trigonal RbSc(SeO4)2 in P-3 was studied in HSE06 hybrid DFT, where its theoretical bandgap energy equals 6.3 eV.
rhombohedral YRh3 in R-3m was studied in GGA-PBE, where its net magnetization equals 0.0 μB/atom.
Within r²SCAN+U, triclinic LaFe4Al3O12 in P1 is found to have an average volume per atom of 10 Å3/atom.
BaPb in P4/mmm was studied in GGA-PBE, where its average volume per atom equals 39 Å3/atom.